Crystal	Symmetry	System	Functional	Remark	Result
OH-terminated α-cristobalite SiO₂(101) with 4.9 single Si-OH groups per nm²	-	gain peak (mostly the O-H stretch of weakly hydrogen-bonded OH bonded to Si) in the infrared difference spectrum (after less before, reacting groups only, field normal to the surface, 20 cm-1 line width) of the step O-SiMe3* + WF6 → O-WF5* + SiMe3F (earlier: SiMe3(NMe2) binds at O-H and loses NMe2 as HNMe2), supercell cross-section 1.6 nm²	r2SCAN+rVV10	not checked against measurements; the product may have lower forms	ΔIIR gained per cell (equal-height single line) 61 km/mol
a-Ga-Zn-O (cation ratio Ga:Zn = 1:1)	-	O atom (bonded to 2 Ga and 1 Zn; 3.04 Å from the defect) at an O vacancy holding one H (charge -1; as H on metal; the missing O was bonded to 2 Ga and 1 Zn; nearest metals Ga at 1.2 Å, Ga at 1.8 Å, Zn at 2.1 Å, Ga at 3.4 Å and Ga at 3.7 Å)	r²SCAN	such values missed their lab check; a learned potential made the glass; metals trap two of the electrons	oxygen-17 quadrupolar coupling C_Q 6.41 MHz; quadrupolar asymmetry parameter ηQ 0.31
Hf	P6₃/mmc	Clᵢ defect, P_HCl = P_H₂ = 1 bar, solid solution only, compounds not considered	r²SCAN	not checked against measurements	log₁₀ ceq (dissolved Cl atoms per host atom, T = 100 °C) -8.2; log₁₀ ceq (dissolved Cl atoms per host atom, T = 400 °C) -6.9; log₁₀ ceq (dissolved Cl atoms per host atom, T = 800 °C) -6.2
ordered AlSb₀.₅As₀.₅	P-4m2	K_{Al} defect, atomically ordered alloy	r2SCAN+rVV10	the spin is unsure	local magnetic moment on the K atom in charge state -1, within its PAW sphere 0.01 μB
reaction TiI4* → TiI3* + I* on Al-terminated γ-TiAl(110) precovered with 8.8 CH3 per nm²	-	cell cross-section 1.37 nm^2	harmonic transition-state theory on rev-vdW-DF2	this method missed its lab check on clean surfaces' barriers; the layer has a lower arrangement that the search missed; the surface itself rearranges; counts from the reactant's rearranged layer; the search may have missed a lower arrangement of the layer; may include a further rebuilding of the surface; the layer is metastable; any barrier to entering the layer is left out; may be too fast, as any rise to the separated fragments isn't counted; DFT didn't follow the whole path	log10 of the reactive sticking coefficient at 300 °C, neglecting site blocking by the layer -3.3
N migration along the Ti-terminated Ir(111)/TiN(111) coincidence interface	-	near-coincidence 16:13 cell, rotated through 13.9°, TiN layer under 0.8% and 0.8% in-plane strain	r²SCAN	this method missed its lab check; an idealized interface	diffusion barrier of interstitial N along [-101] 1.96 eV; diffusion barrier of interstitial N along [1-21] 1.96 eV
a-InGaZnO₄ with OH coverage of 6.9 nm⁻²	-	surface O atom (bonded to H and Ga, and to Ga of the adsorbate; donating an H bond to O; 1.7 Å below the adsorbate-free surface's top heavy atom) beside the adsorbed product of the step O-Ga(NMe2)2* + H2O → O-Ga(NMe2)(OH)* + HNMe2 (earlier: Ga(NMe2)3 monomer binds at O-H and loses NMe2 as HNMe2), surface coverage 0.86 nm⁻²	r2SCAN ΔSCF on r2SCAN+rVV10 geometries	its lab check passed, but had no case like this; one small patch, and a learned potential made the glass; the surface is metastable, as it has a lower form; the product may have lower forms	binding energy Eb of the oxygen 1s level with respect to the vacuum level of the surface without adsorbates (calibrated to one measured line) 536.21 eV; O 1s binding energy shift relative to the substrate peak 1.67 eV; initial-state component of the O 1s binding energy shift with respect to the substrate line 0.60 eV; final-state (screening) contribution to the O 1s binding energy shift from the substrate line 1.07 eV
reaction Rh(C2H4)2(acac)* → Rh(C2H4)2* + acac* on Rh(111) precovered with 7.6 CO per nm²	-	1.57 nm² cell, acac: acetylacetonate	rev-vdW-DF2	the barrier may be far too high, as the path may not begin at the reactant's lowest pose; DFT didn't follow the whole path	breaking Rh-O bond distance at the TS 3.54 angstrom; transition-state imaginary-mode wavenumber with immobile slab atoms, sign dropped 129 cm-1; net QTAIM charge on the adsorbate in the transition state 0.19 e; ΔZPE‡ (forward) -0.04 eV
argutite (GeO₂)	-	Hg_{Ge} defect, total magnetic moment 1 μB for q = -1 and 0 μB for q = -2	r2SCAN + one-dimensional multiphonon theory with HSE06 coupling	other routes probably dominate; such values missed their lab check badly, and real capture can be far faster	direct NMP electron capture cross section, 300 K, charge state -1 9.1e-21 cm²
Ni₃Si	Pm-3m	Mgᵢ migration	r²SCAN	-	net Bader charge of the Mg atom in the transition state 1.54 e; μ(Mg) at the transition state 0 μB; relaxation volume at the saddle point 25.0 Å^3; shortest Mg-Ni interatomic distance at the saddle point 2.13 angstrom; shortest Mg-Si interatomic distance at the saddle point 2.35 angstrom
β-Si3N4	P63/m	C on Si's site next to Ti on Si's site, net spin 1 μB at charge -1 and 0 μB at charge -2, in a metastable form at charge -1	DD-r2SCAN	the spin is unsure	generalised configuration coordinate offset ΔQ between the -1 and -2 charge states 1.95 amu^½ Å; maximum atomic displacement between charge states -1 and -2 0.31 angstrom
amorphous Zr2Al2O7	-	reaction Zr-O + NH3 → Zr-NH2 + H-O of one molecule with one Zr-O bond, at one 2.17 Å bond picked as typical, with the attacked Zr bonded to 8 O, and the leaving O to 1 Al and 2 Zr at angles of 97° and 112° to the bond	r2SCAN+rVV10	this method missed its lab check on reaction energies; a learned potential made the glass; other bonds change too; the search is unsure in glasses with a metal; the attacked bond doesn't fully break	reaction energy relative to the gas-phase molecule and the pristine glass (negative = exothermic) 2.52 eV
a 3-atom Fe cluster on monolayer h-BN	-	unreacted with the surface	PBEsol	the same calculation in r2SCAN+rVV10 missed its lab check	energy change on going from the flat-lying to the heaped or upright form 0.71 eV
a-Ga-Zn-O (cation ratio Ga:Zn = 1:2)	-	O atom (bonded to 4 Zn; 2.97 Å from the defect) at interstitial H (charge -1; as H on metal; nearest metals Zn at 1.6 Å, Zn at 1.7 Å, Ga at 2.7 Å, Zn at 3.0 Å and Ga at 3.5 Å)	HSE06 on r2SCAN geometries	such values missed their lab check; a learned potential made the glass; usually not the lowest form at this charge; includes a lasting rearrangement of the glass	oxygen-17 quadrupolar coupling C_Q -1.93 MHz
wurtzite AlN	P6₃mc	V_{Al}-S_{N} pair, charge 0, spin 1, about Cs symmetry, nucleus: S with 3 Al at 2.25 Å, part of the defect, 2.98 Å from the atom with the most spin	r2SCAN on HSE06 geometries	-	³³S nuclear quadrupole coupling constant 3.06 MHz; spin density integrated over the atom's Voronoi cell 0.091 electrons
amorphous HfF4	-	ligand transfer F* + Al(C2H5)3 → C2H5* + AlF(C2H5)2, which hands C2H5 to a top Hf atom (originally bonded to 6 F), 1.39 nm² cell	RPBE//r2SCAN+rVV10	not checked against measurements; one site of one small amorphous model	energy of the deepest well located, relative to the separated reactants -0.07 eV; reaction energy from the most stable bound state found to the separated products 0.41 eV